Task: estimate the r²SCAN result for the recoil ejection of N from the surface of clean Mo(110) surface after addition of 7.2 N/nm² (primary knock-on atom N in the topmost position, 3 N–Mo bonds to the slab, directed along the normal toward vacuum, 0.84 nm² cell, 0 K).
Answer: mean length of its N-Mo bonds to the surface (before the kick) 1.99 Å, Bader charge of the kicked N (before the kick) -1.07 e and mean Bader charge of the Mo bonded to it (before the kick) 0.51 e

Q: What does transition-state theory on r2SCAN+rVV10 give for the ligand transfer F* + BCl3 → Cl* + BFCl2, which hands Cl to a top Ga atom (originally bonded to 5 F; already with 2 Cl in place of as many F) on fivefold-coordinated site on GaF₃(011̄2) (2.01 nm^2 surface supercell) (remark: this method missed its lab check on barriers; a higher saddle may lie on the way; other bonds change too; the saddle covers only a later part of the step)?
A: The log10 of the rate of crossing the barrier in s⁻¹ (from the gas at 1 Torr, per free site, 250 °C) is -6.9, the log10 of the rate of crossing the barrier in s⁻¹ (from the gas at 1 Torr, per free site, 350 °C) is -5.7, the log10 of the rate constant of crossing the barrier in s⁻¹ (from the adsorbed state, 150 °C) is -10.3, the log10 of the rate constant of crossing the barrier in s⁻¹ (from the adsorbed state, 250 °C) is -5.8 and the log10 of the rate constant of crossing the barrier in s⁻¹ (from the adsorbed state, 350 °C) is -2.8.

Q: What does GGA-PBEsol give for sulfur at the [11̄0] tilt Σ3 (112) symmetric coincidence-site-lattice grain boundary in BCC W (A = 0.74 nm² per solute) (remark: only its sign in r2SCAN was checked against measurements)?
A: The Rice-Wang change in the work of separation per solute atom (negative if embrittling) (solute left where the cleavage finds it) is -3.42 eV.

Task: estimate the rev-vdW-DF2 result for a 3-layer stack of BN in Ab Bc Ab stacking (registry given bottom first, anions in caps) (remark: not checked against measurements; this method probably binds layers somewhat too strongly).
Answer: interlayer binding energy (per interface) 20.81 meV/Å²

Q: What does r²SCAN give for an O atom (bonded to 1 Ga and 3 Zn; 3.84 Å from the defect) at interstitial H (charge +1; as a hydroxyl; nearest metals Ga at 2.2 Å, Ga at 2.4 Å, Zn at 2.5 Å, Zn at 2.7 Å and Zn at 2.9 Å) in amorphous Ga-Zn-O with Ga:Zn = 1:2 (remark: such values missed their lab check; a learned potential made the glass)?
A: The quadrupole coupling C_Q of ¹⁷O is -2.17 MHz and the field-gradient asymmetry η is 0.73.

Task: estimate the DD-r2SCAN + one-dimensional multiphonon theory with HSE06 coupling result for C on Si's site next to Ge on Si's site in β-Si3N4 (P63/m) (net spin 0 μB at charge 0 and 1 μB at charge -1, in a metastable form at charge 0) (remark: from an extrapolated curve; such values missed their lab check badly, and real capture can be far faster).
Answer: direct multiphonon capture cross-section at 300 K (electron capture at charge 0) 9.3e-15 cm²

Q: What does HSE give for a Liᵢ center in Al₇BN₈ (#8) (ordered structure, atoms exchanged with the bulk elements) (remark: a lower state may be missing; not checked against measurements)?
A: The formation energy with Fermi level in mid gap is 0.60 eV, the most stable charge with Fermi level in mid gap is 1 e, the formation energy with Fermi level at valence band top (charge +1) is -1.92 eV and the formation energy with Fermi level at valence band top (charge 0) is 1.96 eV.

Task: estimate the r2SCAN + harmonic transition-state theory result for oxygen vacancy (V_O) close to the interface between amorphous ZrO₂ and amorphous Al₂O₃ (0.6 Å into the amorphous ZrO2 from interface 1, total charge 0, reaction: the O vacancy + H2 → 2 H on its cations) (remark: one path at one site in one model; the H2 is bound to the site; an end point may not be fully relaxed; more than one step, with one saddle converged; only H's modes are counted, with one too many at the saddle; no tunnelling; not checked against measurements).
Answer: kinetic isotope effect on the reverse rate, hydrogen over deuterium (at 125 °C) 0.9 and kinetic isotope effect on the reverse rate, hydrogen over deuterium (at 400 °C) 0.9